Ga2Al3Sb5 (space group Cm), (010) surface, 4.4 Å film by HSE06@PBE → calculated minimum direct energy gap 1.930 eV